Computed values

GGA-PBEsol predicts that trigonal InCu2AgPd2 [#156] has a V/N of 14.9 Å³/atom.
GGA-PBEsol gives orthorhombic PtTi3 [#63] (on the lattice of Hf3Pt) a mean NN distance of 2.664 Å and an average first-shell bond length around the Ti site of 3.083 Å.